Relaxed structures from a DFT study of interstitial Na at the Si core of the 90° Shockley partial in SiC (F-43m)

They can include metastable forms and reference structures, such as a clean host or a free molecule. Learned potentials proposed many of the starting structures, and made any amorphous part.

The defect in the dipole's cell (C288NaSi288, charge +3), relaxed in r2SCAN:
577
Lattice="15.0888 -15.1411 0.0158 16.9147 15.1411 -0.0209 0 0 12.3218" pbc="T T T"
Si 17.47 -12.295 0.012
C 12.053 -10.413 0.013
C 17.4 -10.406 0.009
Si 13.834 -9.78 0.011
C 8.426 -7.9 0.02
Si 15.6 -7.262 0.006
Si 20.902 -7.261 0.005
C 20.919 -5.387 0.006
Si 22.694 -4.789 0.022
Si 6.553 -4.737 0.02
C 22.746 -2.904 0.022
C 27.838 -2.912 0.007
C 6.456 -2.842 0.028
Si 2.852 -2.206 0.019
Si 8.214 -2.193 0.016
C 2.645 -0.315 0.021
Si 6.067 0.344 0.025
Si 16.216 0.353 0.023
C 5.898 2.233 -0.002
C 16.315 2.241 -0.005
C 27.273 2.157 0.006
Si 29.048 2.828 -0.005
Si 12.848 2.939 0.017
Si 18.128 2.863 -0.004
C 18.164 4.743 -0.001
C 23.549 4.671 0.03
C 12.876 4.787 0.004
Si 25.35 5.316 0.008
Si 9.344 5.399 -0.007
Si 14.638 5.413 0.008
Si 19.961 5.356 0.006
C 9.337 7.246 0
C 19.955 7.247 0.003
C 14.632 7.274 0.006
Si 11.099 7.864 0.02
Si 16.398 7.903 0.001
Si 21.74 7.868 0.009
C 11.074 9.72 0.047
C 16.35 9.781 -0.003
C 21.696 9.768 0.002
Si 12.819 10.365 0.005
Si 18.111 10.41 -0.004
C 18.013 12.298 -0.01
Si 14.463 12.912 -0.017
Si 10.777 0.558 0.147
Si 23.556 2.749 0.066
Si 24.519 -2.323 0.168
C 25.056 -0.501 0.602
C 26.588 -0.491 1.315
Si 8.761 0.532 1.319
C 13.059 -12.932 1.548
C 20.038 -10.381 1.538
Si 16.508 -9.778 1.55
C 11.117 -7.882 1.549
C 16.485 -7.886 1.546
C 21.774 -7.888 1.541
Si 18.259 -7.263 1.544
Si 12.911 -7.249 1.541
C 18.282 -5.375 1.54
C 12.931 -5.325 1.526
Si 20.061 -4.761 1.545
Si 9.335 -4.681 1.522
Si 14.747 -4.737 1.537
C 20.141 -2.874 1.536
C 14.848 -2.826 1.534
C 9.374 -2.747 1.473
Si 11.283 -2.155 1.51
Si 16.695 -2.212 1.533
C 22.175 -0.386 1.488
C 11.748 -0.3 1.495
C 16.966 -0.323 1.541
Si 18.802 0.315 1.502
Si 30.179 0.315 1.511
Si 13.499 0.363 1.527
C 3.271 2.221 1.538
C 13.665 2.236 1.533
C 18.977 2.201 1.529
C 8.45 2.347 1.52
Si 20.817 2.805 1.534
Si 4.993 2.89 1.526
Si 15.445 2.875 1.544
Si 10.205 2.964 1.528
C 15.501 4.749 1.538
C 20.85 4.706 1.543
C 26.244 4.662 1.542
C 10.227 4.803 1.54
Si 6.698 5.398 1.517
Si 11.99 5.403 1.545
Si 17.284 5.38 1.54
C 17.284 7.263 1.54
Si 13.742 7.89 1.548
Si 19.064 7.891 1.542
C 13.704 9.758 1.549
C 19.023 9.784 1.539
Si 15.452 10.404 1.538
Si 20.798 10.42 1.541
C 15.362 12.286 1.526
Si 17.099 12.932 1.527
C 16.901 14.824 1.517
Si 14.821 -12.296 1.551
C 14.739 -10.404 1.55
Si 11.128 -9.807 1.554
Si 23.541 -7.29 1.552
Si 7.532 -7.248 1.563
C 23.535 -5.446 1.559
C 7.526 -5.313 1.551
Si 25.284 -4.834 1.624
C 3.798 -2.824 1.566
Si 21.923 -2.275 1.552
Si 26.958 -2.325 1.554
Si 5.569 -2.159 1.584
C 5.334 -0.268 1.619
Si 3.485 0.337 1.569
Si 26.276 2.723 1.553
Si 22.658 5.321 1.569
C 22.658 7.243 1.551
C 11.986 7.255 1.556
C 25.256 -2.993 1.713
C 24.391 2.103 1.657
Si 23.928 0.23 1.868
C 9.125 -0.286 2.972
C 29.278 -0.333 3.008
Si 21.357 0.267 3.018
Si 27.403 0.266 2.962
Si 10.883 0.356 3.05
Si 7.571 2.973 3.048
C 15.723 -12.925 3.093
Si 17.471 -12.291 3.098
C 12.05 -10.417 3.092
C 17.399 -10.406 3.092
Si 13.831 -9.779 3.088
Si 19.152 -9.769 3.088
C 8.434 -7.889 3.1
C 13.81 -7.874 3.083
C 19.129 -7.896 3.086
Si 15.598 -7.259 3.084
Si 20.891 -7.279 3.084
Si 10.223 -7.237 3.09
C 15.625 -5.36 3.078
C 20.895 -5.422 3.084
C 10.237 -5.304 3.08
Si 22.662 -4.846 3.091
Si 6.634 -4.651 3.097
Si 12.054 -4.705 3.08
Si 17.421 -4.746 3.08
C 22.669 -3.021 3.087
C 17.52 -2.852 3.074
C 27.839 -2.899 3.101
C 12.138 -2.795 3.074
C 6.633 -2.677 3.097
Si 2.852 -2.203 3.095
Si 13.997 -2.188 3.08
Si 19.324 -2.23 3.074
Si 8.574 -2.115 3.054
C 2.639 -0.31 3.097
C 14.29 -0.3 3.074
C 19.558 -0.341 3.056
Si 0.827 0.324 3.076
Si 16.116 0.335 3.08
C 11.029 2.238 3.053
C 16.292 2.217 3.072
C 21.669 2.153 3.095
C 27.249 2.164 3.065
C 5.836 2.338 3.084
Si 18.104 2.848 3.072
Si 29.037 2.821 3.062
Si 12.797 2.875 3.07
C 12.85 4.744 3.08
C 18.161 4.737 3.076
C 23.548 4.677 3.13
C 7.58 4.814 3.061
Si 25.353 5.321 3.089
Si 9.34 5.41 3.076
Si 14.621 5.379 3.08
Si 19.962 5.359 3.082
C 9.335 7.256 3.084
C 14.624 7.251 3.083
C 19.97 7.262 3.08
Si 11.101 7.857 3.102
Si 16.391 7.89 3.08
Si 21.764 7.899 3.087
C 11.082 9.704 3.129
C 16.348 9.773 3.077
C 21.749 9.824 3.078
Si 12.817 10.366 3.094
Si 18.111 10.408 3.076
C 18.013 12.296 3.068
Si 14.455 12.921 3.055
Si 6.041 0.491 3.22
Si 23.545 2.754 3.186
Si 24.353 -2.349 3.264
C 23.846 -0.516 3.729
Si 8.157 0.531 4.321
C 22.311 -0.506 4.404
C 26.734 -0.379 4.546
C 13.043 -12.935 4.624
Si 14.812 -12.299 4.631
C 14.734 -10.404 4.632
C 20.036 -10.374 4.642
Si 11.147 -9.781 4.634
Si 16.504 -9.778 4.632
C 11.128 -7.864 4.632
C 16.481 -7.887 4.628
C 21.774 -7.88 4.629
Si 18.256 -7.268 4.628
Si 23.54 -7.277 4.638
Si 7.535 -7.241 4.64
Si 12.921 -7.246 4.627
C 18.276 -5.384 4.623
C 23.536 -5.427 4.643
C 7.535 -5.305 4.637
C 12.947 -5.339 4.622
Si 20.054 -4.777 4.623
Si 9.342 -4.67 4.636
Si 14.754 -4.731 4.62
C 20.127 -2.901 4.617
C 3.8 -2.833 4.626
C 14.859 -2.832 4.615
C 9.388 -2.736 4.646
Si 21.904 -2.333 4.61
Si 26.953 -2.269 4.63
Si 5.569 -2.157 4.632
Si 11.273 -2.175 4.637
Si 16.688 -2.208 4.613
C 11.608 -0.281 4.644
C 16.942 -0.32 4.606
Si 18.758 0.316 4.594
Si 30.149 0.312 4.569
Si 13.484 0.358 4.62
C 3.267 2.223 4.631
C 13.638 2.23 4.614
C 18.958 2.203 4.611
C 8.441 2.34 4.576
Si 20.79 2.819 4.618
Si 26.346 2.804 4.637
Si 4.986 2.901 4.633
Si 10.182 2.914 4.58
Si 15.436 2.864 4.611
C 15.493 4.74 4.618
C 20.842 4.717 4.625
C 26.28 4.71 4.623
C 10.22 4.768 4.61
Si 22.651 5.336 4.649
Si 6.697 5.406 4.611
Si 11.98 5.383 4.619
Si 17.28 5.373 4.617
C 11.981 7.24 4.637
C 17.283 7.257 4.619
C 22.658 7.254 4.631
Si 13.74 7.876 4.624
Si 19.064 7.887 4.62
C 13.704 9.745 4.626
C 19.025 9.779 4.614
Si 15.449 10.4 4.614
Si 20.802 10.418 4.615
C 15.355 12.287 4.6
Si 17.092 12.932 4.6
C 16.881 14.824 4.58
Si 25.292 -4.821 4.682
C 25.271 -2.972 4.737
C 5.219 -0.289 4.697
Si 3.437 0.332 4.656
C 24.564 2.139 4.739
Si 24.992 0.257 4.951
Si 21.532 0.256 6.04
Si 19.338 -2.227 6.147
Si 8.325 -2.121 6.136
C 14.31 -0.304 6.149
C 19.647 -0.344 6.089
C 29.36 -0.337 6.126
C 8.03 -0.232 6.087
Si 16.118 0.334 6.129
Si 27.568 0.264 6.081
C 16.29 2.217 6.149
C 21.701 2.153 6.132
Si 7.595 2.941 6.139
Si 18.1 2.85 6.146
C 7.584 4.79 6.145
Si 9.34 5.403 6.145
C 18.006 12.292 6.14
Si 14.461 12.911 6.142
C 15.716 -12.927 6.173
Si 17.467 -12.291 6.181
C 12.053 -10.412 6.174
C 17.399 -10.403 6.176
Si 13.833 -9.777 6.174
Si 19.154 -9.763 6.18
C 8.434 -7.887 6.18
C 13.812 -7.873 6.172
C 19.136 -7.885 6.173
Si 15.599 -7.258 6.169
Si 20.903 -7.265 6.172
Si 10.224 -7.239 6.176
C 15.626 -5.359 6.165
C 20.919 -5.39 6.17
C 10.24 -5.306 6.177
Si 22.693 -4.789 6.183
Si 6.587 -4.699 6.173
Si 12.06 -4.714 6.167
Si 17.423 -4.745 6.162
C 22.746 -2.905 6.182
C 27.836 -2.913 6.166
C 6.525 -2.791 6.169
C 12.154 -2.812 6.168
C 17.526 -2.849 6.153
Si 2.841 -2.208 6.164
Si 14.008 -2.193 6.152
C 2.6 -0.318 6.178
Si 0.801 0.32 6.157
Si 6.081 0.368 6.201
Si 11.07 0.498 6.196
C 5.894 2.244 6.161
C 27.272 2.158 6.166
C 11.026 2.304 6.158
Si 23.556 2.752 6.223
Si 29.047 2.829 6.156
Si 12.827 2.904 6.153
C 18.157 4.735 6.157
C 23.551 4.677 6.188
C 12.853 4.758 6.163
Si 25.353 5.324 6.166
Si 14.627 5.385 6.157
Si 19.957 5.355 6.163
C 9.335 7.248 6.155
C 14.624 7.254 6.164
C 19.96 7.251 6.162
Si 11.097 7.864 6.177
Si 16.391 7.89 6.157
Si 21.75 7.882 6.168
C 11.072 9.72 6.205
C 16.345 9.772 6.154
C 21.719 9.788 6.159
Si 12.817 10.363 6.163
Si 18.107 10.404 6.151
Si 24.518 -2.323 6.328
C 25.056 -0.502 6.762
C 26.588 -0.492 7.476
C 22.175 -0.386 7.645
C 16.975 -0.322 7.648
Si 18.808 0.315 7.639
C 13.057 -12.934 7.709
Si 14.818 -12.297 7.714
C 14.738 -10.405 7.713
C 20.046 -10.404 7.715
Si 11.128 -9.809 7.715
Si 16.506 -9.778 7.714
C 11.118 -7.884 7.714
C 16.485 -7.886 7.709
C 21.776 -7.9 7.712
Si 7.531 -7.251 7.72
Si 12.913 -7.252 7.715
Si 18.258 -7.263 7.71
Si 23.54 -7.294 7.712
C 18.282 -5.375 7.704
C 23.534 -5.448 7.719
C 7.516 -5.315 7.715
C 12.936 -5.332 7.72
Si 20.061 -4.762 7.707
Si 9.317 -4.655 7.705
Si 14.751 -4.741 7.705
C 20.142 -2.874 7.697
C 3.765 -2.847 7.703
C 14.857 -2.83 7.696
C 9.32 -2.661 7.701
Si 21.923 -2.276 7.712
Si 26.958 -2.326 7.714
Si 5.522 -2.203 7.701
Si 11.266 -2.158 7.692
Si 16.702 -2.212 7.689
C 5.271 -0.31 7.718
C 11.767 -0.303 7.707
Si 3.454 0.323 7.704
Si 30.173 0.313 7.673
Si 13.541 0.364 7.691
C 3.279 2.213 7.703
C 13.666 2.236 7.69
C 18.979 2.2 7.678
C 8.454 2.364 7.686
Si 26.276 2.723 7.712
Si 20.818 2.804 7.687
Si 5.014 2.86 7.709
Si 15.452 2.876 7.681
Si 10.191 2.989 7.698
C 15.499 4.748 7.698
C 20.85 4.704 7.7
C 26.244 4.662 7.7
C 10.224 4.816 7.691
Si 22.658 5.319 7.726
Si 6.704 5.382 7.696
Si 11.988 5.409 7.701
Si 17.283 5.377 7.695
C 22.655 7.239 7.711
C 11.984 7.257 7.713
C 17.279 7.258 7.699
Si 13.741 7.89 7.704
Si 19.058 7.882 7.699
C 13.703 9.758 7.706
C 19.01 9.772 7.693
Si 15.45 10.402 7.695
Si 20.781 10.401 7.693
C 15.358 12.283 7.683
Si 17.094 12.93 7.682
C 16.89 14.821 7.679
Si 25.283 -4.835 7.784
Si 8.656 0.527 7.752
C 24.391 2.103 7.815
C 25.255 -2.994 7.873
Si 23.928 0.23 8.027
Si 10.734 0.535 9.006
Si 27.403 0.265 9.124
C 13.813 -7.881 9.25
C 19.131 -7.903 9.249
Si 15.6 -7.264 9.247
Si 20.892 -7.284 9.249
Si 10.215 -7.249 9.249
C 15.63 -5.363 9.243
C 20.896 -5.425 9.247
C 10.21 -5.31 9.249
Si 17.424 -4.745 9.242
C 22.669 -3.023 9.248
C 6.45 -2.841 9.239
C 17.525 -2.846 9.235
Si 2.838 -2.214 9.249
Si 8.203 -2.168 9.208
Si 14.03 -2.223 9.231
Si 19.331 -2.228 9.234
C 2.632 -0.321 9.248
C 7.829 -0.292 9.222
C 14.348 -0.275 9.245
C 19.557 -0.337 9.209
C 29.278 -0.334 9.172
Si 0.825 0.319 9.234
Si 21.36 0.268 9.175
Si 16.235 0.352 9.184
C 5.9 2.224 9.249
C 16.321 2.239 9.225
C 27.248 2.162 9.226
C 11.079 2.333 9.219
Si 29.036 2.817 9.223
Si 7.61 2.911 9.247
Si 12.836 2.926 9.207
Si 18.135 2.859 9.222
C 18.165 4.74 9.234
C 7.59 4.771 9.244
C 12.866 4.777 9.238
Si 25.35 5.313 9.248
Si 9.34 5.407 9.241
Si 14.633 5.407 9.231
Si 19.963 5.351 9.24
C 19.954 7.244 9.239
C 9.334 7.252 9.244
C 14.627 7.268 9.242
Si 16.394 7.898 9.238
Si 21.739 7.865 9.246
C 16.345 9.776 9.236
C 21.692 9.765 9.235
Si 18.105 10.404 9.233
C 18.005 12.291 9.225
Si 14.457 12.92 9.216
C 15.723 -12.93 9.253
Si 17.474 -12.298 9.258
C 12.049 -10.421 9.252
C 17.399 -10.412 9.253
Si 13.831 -9.785 9.251
Si 19.155 -9.78 9.253
C 8.425 -7.901 9.26
Si 22.663 -4.849 9.252
Si 6.551 -4.738 9.252
Si 12.029 -4.701 9.26
C 27.84 -2.899 9.262
C 12.05 -2.757 9.291
Si 6.055 0.335 9.266
C 21.669 2.152 9.253
Si 23.545 2.75 9.345
C 23.545 4.67 9.289
Si 11.101 7.858 9.262
C 11.082 9.704 9.288
Si 12.817 10.367 9.253
Si 24.353 -2.35 9.425
C 23.846 -0.516 9.89
C 22.309 -0.506 10.565
C 26.734 -0.38 10.708
C 10.438 -0.284 10.731
Si 30.154 0.31 10.732
C 16.892 14.823 10.746
C 13.043 -12.937 10.785
Si 14.813 -12.303 10.791
C 14.734 -10.409 10.792
C 20.045 -10.403 10.791
Si 11.146 -9.788 10.793
Si 16.504 -9.782 10.791
C 11.126 -7.874 10.788
C 16.483 -7.89 10.788
C 21.775 -7.89 10.79
Si 7.504 -7.286 10.802
Si 12.919 -7.252 10.786
Si 18.256 -7.268 10.786
Si 23.541 -7.283 10.801
C 7.459 -5.384 10.795
C 18.278 -5.382 10.783
C 23.537 -5.431 10.805
C 12.943 -5.338 10.779
Si 9.233 -4.757 10.782
Si 20.056 -4.775 10.783
Si 25.293 -4.823 10.844
Si 14.755 -4.747 10.78
C 3.761 -2.854 10.794
C 9.092 -2.863 10.769
C 20.129 -2.897 10.778
C 14.866 -2.836 10.774
Si 10.821 -2.277 10.764
Si 21.906 -2.333 10.771
Si 26.954 -2.269 10.792
Si 5.512 -2.207 10.799
Si 16.702 -2.211 10.774
Na 12.543 -0.782 10.76
C 5.25 -0.317 10.809
C 16.958 -0.305 10.769
Si 3.458 0.32 10.792
Si 8.619 0.346 10.765
Si 18.789 0.327 10.757
Si 14.245 0.697 10.775
C 3.278 2.211 10.782
C 8.514 2.242 10.772
C 18.968 2.209 10.773
C 13.735 2.382 10.769
Si 20.799 2.817 10.779
Si 26.345 2.801 10.798
Si 5.012 2.857 10.783
Si 10.226 2.947 10.77
Si 15.542 2.979 10.771
C 20.838 4.709 10.787
C 26.278 4.705 10.784
C 10.227 4.79 10.773
C 15.528 4.81 10.778
Si 22.644 5.319 10.811
Si 6.701 5.391 10.773
Si 11.991 5.4 10.786
Si 17.309 5.404 10.778
C 22.635 7.223 10.793
C 11.985 7.251 10.798
C 17.289 7.275 10.78
Si 13.744 7.887 10.787
Si 19.064 7.888 10.781
C 13.707 9.752 10.788
C 19.011 9.774 10.776
Si 15.451 10.405 10.776
Si 20.779 10.396 10.778
C 15.359 12.29 10.763
Si 17.097 12.932 10.765
C 25.271 -2.974 10.899
C 24.562 2.136 10.901
Si 24.992 0.256 11.112
C 12.064 -2.761 12.24
Si 21.534 0.257 12.206
Si 27.569 0.263 12.243
C 15.72 -12.928 12.331
Si 19.154 -9.765 12.324
C 13.813 -7.876 12.327
C 19.137 -7.886 12.324
Si 10.219 -7.255 12.328
C 15.628 -5.36 12.323
C 10.219 -5.33 12.305
Si 12.031 -4.703 12.295
Si 17.424 -4.745 12.321
C 17.527 -2.844 12.316
Si 14.024 -2.22 12.313
Si 19.34 -2.226 12.31
C 7.826 -0.323 12.299
C 14.335 -0.275 12.299
C 19.643 -0.341 12.261
C 29.363 -0.336 12.288
Si 0.823 0.321 12.32
C 21.7 2.153 12.298
C 11.106 2.36 12.3
Si 7.608 2.916 12.293
C 7.59 4.774 12.301
